Computed values

Compound  System  Theory  Remark  Result
gas-phase reaction RuCpEt(CO)2 + H2 → RuCpH(CO)2 + C2H6  -  transition-state theory on ωB97M-V//PBE0-D3(BJ)  not checked against measurements; oxidative addition wasn't searched  log10 of the pseudo-first-order rate constant in s⁻¹ at 100 Pa of co-reactant and 200 °C -18.2; log10 of the pseudo-first-order rate constant in s⁻¹ at 100 Pa of co-reactant and 300 °C -14.3; log10 of the pseudo-first-order rate constant in s⁻¹ at 100 Pa of co-reactant and 400 °C -11.5
gas-phase reaction WO2Me2 → WO2Me + Me  -  a collision-limit estimate on r2SCAN-D4//PBE0-D3(BJ)  not checked against measurements  log10 k_∞ (s⁻¹), upper bound, 200 °C -17.7; log10 k_∞ (s⁻¹), upper bound, 300 °C -11.4; log10 k_∞ (s⁻¹), upper bound, 400 °C -7.0
low-density a-InGaZnO4 model with ρ = 5.24 g·cm⁻³  O atom (bonded to 3 In; 3.63 Å from the defect) at interstitial H (charge -1; as a hydroxyl; nearest metals In at 2.4 Å, In at 2.5 Å, Zn at 2.6 Å, Zn at 2.8 Å and Ga at 3.1 Å)  HSE06 on r2SCAN geometries  such values missed their lab check; a learned potential made the glass; metals trap two of the electrons, and in HSE06 such forms are almost never as stable as charge +1; includes a lasting rearrangement of the glass  ¹⁷O quadrupolar coupling constant C_Q 5.14 MHz
monoclinic zirconium dioxide  carbon-fluorine pair (C_{O}–F_{O}), charge -1, on the O site with 4 Zr at 2.15 to 2.27 Å and the O site with 3 Zr at 2.05 to 2.16 Å, atom: F with 3 Zr at 2.11 to 2.35 Å, 3 O at 2.56 to 2.71 Å and 1 C at 2.61 Å, part of the defect  DFT-r2SCAN  -  net Bader charge on F in the ground state -0.81 e